Calculated properties

the reaction CH3CCHC* → CH2CCHC* + H* on Rh(111) by r2SCAN+rVV10//rev-vdW-DF2 (remark: not checked against measurements; the slab's lower magnetic state isn't used) → ΔE_r (each adsorbed species calculated separately) -0.29 eV
dipolar dissociation (DD) channel e⁻ + CH2BrI → I⁻ + [CH2Br]⁺ + e⁻ (gas phase) by CCSD(T)//ωB97X-D3(BJ) (remark: not checked against measurements) → thermochemical threshold at 0 K 7.72 eV
a-SiO2 with OH coverage of 4.1 nm⁻², N atom (in C12H31MoN4; bonded to 2 C and Mo) of reacted Mo(NtBu)2(NMe2)2 (turned into C12H31MoN4 (with H from the slab, on O)), coverage = 0.34/nm2 by r2SCAN+rVV10 (remark: one small patch, and a learned potential made the glass; the surface is metastable, as it has a lower form; other products may be lower) → r(N-C) 1.45 angstrom, r(N-Mo) 1.97 angstrom, Δz above the uppermost heavy atom of the adsorbate-free surface 2.0 angstrom
InGaZnO4 (amorphous, quench rate = 3 K/ps), Zn atom (neighbours O at 1.92, 1.96, 1.99 and 2.20 Å; H at 1.68 Å; nearest metal Ga at 2.99 Å; 1.68 Å from the defect) at interstitial H (charge 0; as H on metal; nearest metals Zn at 1.7 Å, Ga at 2.1 Å, Ga at 2.6 Å, In at 2.9 Å and In at 3.3 Å) by LAK on r2SCAN geometries (remark: a learned potential made the glass; the structure isn't a minimum in HSE06; the isotropic part lacks core polarization; this form is never the stable one in HSE06) → ⁶⁷Zn isotropic hf coupling -65.0 MHz, ⁶⁷Zn hyperfine tensor eigenvalue closest to zero -45.4 MHz, ⁶⁷Zn HFC tensor principal value of intermediate magnitude -59.8 MHz, ⁶⁷Zn hyperfine principal value (largest in magnitude) -89.8 MHz
elementary step cyclo[C(C(C)(CH2))CCC(CH3)(O)CHCH]* + O* -> cyclo[C(C(C)(CH))CCC(CH3)(O)CHCH]* + OH* on the Ru(10-11) surface by rev-vdW-DF2 (remark: not checked against measurements) → ΔE_r (each adsorbed species calculated separately) 0.68 eV
SiF2I* dissociation into SiF2* and I* on the Si-terminated C49-TiSi2(021) surface (a < c < b) by rev-vdW-DF2 (remark: not checked against measurements; a pose with a barely broken bond is lower) → ΔE_r (each adsorbed species calculated separately) -0.74 eV
Mo(PF2)2(PF3) adsorbed on the Mo (110) facet by RPBE//rev-vdW-DF2 (remark: the same calculation in rev-vdW-DF2 missed its lab check; a ligand is bound by another atom than usual; some starts fell apart, so it may be short-lived) → reaction energy to form it from solid molybdenum and gaseous HF, PH3 and H2 -4.79 eV
bare NiAl(110), surface Al atom (bonded to 6 Ni and 4 Al, and to O of the adsorbate; 0.1 Å above the adsorbate-free surface's top heavy atom; one of 2 alike) beside adsorbed atomic O, coverage 1.08 per nm² by PBEsol ΔSCF on r2SCAN+rVV10 geometries (remark: its lab check passed, but had no case like this) → aluminum 2p3/2 core-electron binding energy shift (ΔCEBE) from the same level in the substrate 0.31 eV
Gd,Ge-codoped polar orthorhombic (Pca2_1) Hf0.5Zr0.5O2 with Gd on 12.5% and Ge on 6.25% of the cation sites and compensating vacancies on 3.12% of the O sites, σ = 0, single SQS configuration, Hf13Zr13Gd4Ge2O62 by DFT (LDA) → mean static relative permittivity at constant strain 24.1, static k value along the long a-axis at fixed strain 21.2, static dielectric constant along b at fixed strain 25.0, static k value along the polar c axis at fixed strain 26.1
the gas-phase reaction Ti(NHtBu)(NMe2)3 → Ti(NMe2)3 + NHtBu by PBE0-D3(BJ) → d(Ti-N) to the leaving ligand in the reactant 1.903 angstrom, summed Wiberg-Mayer bond order to the departing ligand 1.00, relaxed force constant (1/compliance constant) of the scissile bond 294 N/m, q_Bader(LG), reactant (LG = leaving group) -0.53 e, unrelaxed electronic dissociation energy 385 kJ/mol
acetylacetone (enol) adsorbed on hydroxylated monoclinic HfO2(-111), with 2.3 terminal OH and 2.3 bridging OH per nm², coverage 0.76 per nm², intact by rev-vdW-DF2//r2SCAN+rVV10 (remark: not checked against measurements; at best metastable, as a reacted form is lower in r2SCAN+rVV10; a bond of the surface opens) → adsorption energy E_ads (negative = exothermic) -1.12 eV
aniline adsorbed on Si(111), with one Cl on each top Si atom, coverage 0.87 per nm², intact by rev-vdW-DF2//r2SCAN+rVV10 (remark: not checked against measurements) → adsorption energy E_ads (negative = exothermic) -0.37 eV
conversion of the adsorbed acetylacetonate complex Al(acac)Cl to Al(acac)* and Cl* on IrAl(110) terminated by a mixed aluminum–iridium layer, acac: acetylacetonate by r2SCAN+rVV10//rev-vdW-DF2 (remark: the same calculation in rev-vdW-DF2 missed its lab check) → activation barrier relative to the adsorbed reactant 0.87 eV
alpha-quartz germanium dioxide, H_i, charge +1, atom: O with 1 H at 1.00 Å and 2 Ge at 1.88 to 1.90 Å, 1.0 Å from the defect by DFT (r2SCAN) → ground-state Bader charge of O -1.30 e, defect-induced change in the Bader charge on oxygen -0.04 e
alpha-alumina (R-3c, No. 167), Ru_i, total spin moment of 0 μB in the +2 charge state and 1 μB in the +1 charge state by DD-r2SCAN + one-dimensional multiphonon theory with HSE06 coupling (remark: the carrier changes its orbital on the way; from an extrapolated curve; depends on where the coupling is taken; such values missed their lab check badly, and real capture can be far faster) → direct multiphonon-emission cross section for conduction-band electron capture at 300 K, q = +2 4.2e-17 cm²
RuAl(110) slab, initially bare, with Cl surface coverage of 12.0 atoms per square nanometre, reaction HCl(g) → Cl(surface) + 1/2 H2(g), A = 1.00 nm² per surface cell by RPBE//r2SCAN+rVV10 (remark: r2SCAN+rVV10 missed its lab check; a rebuilt layer, which a real surface needn't reach; r2SCAN+rVV10's magnetism here may be an artefact) → mean energy of reaction for building up this coverage from zero -0.56 eV